Calculated properties

Task: estimate the HSE12 result for Co substituting for Sn in alpha-Sn (space group Fd-3m) (1 in 32) (remark: doubtful).
Answer: electronic density of states near the Fermi level (within about 0.4 eV) 0.193 states/eV per atom, spin polarization near EF 27.10 % and net μ_spin per cell 2.112 μB

Task: estimate the r²SCAN result for rhombohedral InGa3BP5 (space group No. 160).
Answer: formation energy -0.28 eV atom⁻¹

Q: What does r2SCAN+SOC give for substitutional Si on the Ga site in tetragonal Ca5GaGe2 (space group No. 140) (1 in 4) (remark: doubtful: it includes the strain energy of another functional's geometry)?
A: The substitutional energy is -0.34 eV.

Q: What does r²SCAN give for the (11-20) surface of MoRu4Co (space group P-6m2) (8.1 Å film)?
A: The work function φ is 4.25 eV.

Task: estimate the PBEsol result for a (110)-oriented tetragonal ScHf4Rh5 surface (space group No. 123) (4.6 Å film).
Answer: electronic density of states near the Fermi level (within about 0.2 eV) 0.690 states/eV per atom

Task: estimate the TM result for hexagonal Cd2Cu3Si (space group No. 194) (remark: doubtful).
Answer: electronic density of states near the Fermi level (within about 0.4 eV) 0.224 states/eV per atom

Task: estimate the PET-OMAD-S (machine-learned potential) result for orthorhombic Sr8Cd2In2Sn3Si (space group No. 42).
Answer: transverse elastic wave velocity in the polycrystal 1.888 km s⁻¹ and elastic Debye temperature θD 194.6 K

Task: estimate the r²SCAN result for a neutral Si vacancy defect (next to 6 Ni and 3 Ti) in hexagonal TiNiSi (space group No. 189) (27-atom cell, from the pure elements).
Answer: formation energy 2.61 eV

Task: estimate the SG4 result for a (100)-oriented tetragonal TaNb2C3 surface (space group No. 129) (9.4 Å film).
Answer: electronic density of states near the Fermi level (within about 0.2 eV) 0.351 states/eV per atom

Q: What does TM give for Hf substituting for Ca (site 1 of 3) in Ca6Si2O (space group P21/c) (1 in 24) (remark: doubtful: the moment doesn't fit the electron count, so bands are partly filled on this k-mesh)?
A: The net μ_spin per cell is 0.972 μB and the largest atomic spin magnetic moment is 0.252 μB.

Task: estimate the HSE06 result for a (0001)-oriented hexagonal Pd3Cu surface (space group No. 194) (11.1 Å film) (remark: doubtful: it includes the strain energy of another functional's geometry).
Answer: surface energy σ 1.23 J/m^2

Q: What does SevenNet-0 (machine-learned potential) give for a (100)-oriented tetragonal SrHfIr2Al surface (space group No. 119) (17.0 Å film)?
A: The surface energy σ is 1.15 J/m^2.

Q: What does PBEsol give for orthorhombic KScRu2O6 (space group No. 44) (remark: doubtful)?
A: The average volume per atom is 11.1 Å³ per atom.

Task: estimate the BEEF-vdW result for a neutral Pd-on-Al antisite defect in rhombohedral PdNi3Ga3Al (space group No. 146) (32-atom cell, from the pure elements) (remark: doubtful: it includes the strain energy of another functional's geometry).
Answer: formation energy 1.56 eV

Q: What does HSE06 give for a neutral Pd-on-Ir antisite in IrPdNi2Si2 (space group P4mm) (24-atom cell)?
A: The electronic density of states near the Fermi level (within about 0.4 eV) is 0.210 states/eV per atom.

Q: What does r²SCAN give for trigonal Rh2Pd7 (space group No. 162)?
A: The average volume per atom is 14.6 Å³ per atom.

Q: What does PET-OMAD-S (machine-learned potential) give for TiWB2 (space group Pmc21)?
A: The minimum optical phonon frequency ω_min at the Γ point (imaginary modes negative) is 156.0 cm⁻¹.

Task: estimate the B3LYP result for BaSr3In2Ga2O10 (space group P1) (remark: doubtful: it includes the strain energy of another functional's geometry).
Answer: alloy formation enthalpy from the Ima2 parent compounds Ba2InGaO5 and Sr2InGaO5 2.166 meV atom⁻¹

Task: estimate the PBEsol result for BaMgAu2Cd (space group C2).
Answer: average volume per atom 24.7 Å³ per atom

Task: estimate the r2SCAN+SOC result for a (11-20)-oriented trigonal YCu2As2 surface (space group No. 164) (8.1 Å film).
Answer: electronic density of states near the Fermi level (within about 0.2 eV) 0.467 states/eV per atom

Task: estimate the rev-vdW-DF2 result for a (001)-oriented orthorhombic LaPtGe2 surface (space group No. 63) (6.6 Å film).
Answer: electronic density of states near the Fermi level (within about 0.2 eV) 0.796 states/eV per atom

Q: What does vdW-DF2 give for the (10-10) surface of Mg3RuPd2Sn3 (space group P-62m) (13.1 Å film)?
A: The work function φ is 4.52 eV.

Q: What does SevenNet-l3i5 (machine-learned potential) give for Si substituting for Al in Zr6RhAl2 (space group P-62m) (1 in 6)?
A: The substitutional energy is -1.11 eV.

Task: estimate the mTASK result for an isolated sheet of monoclinic NbWS2Se2 (space group No. 12) (2 layers).
Answer: work function φ 5.51 eV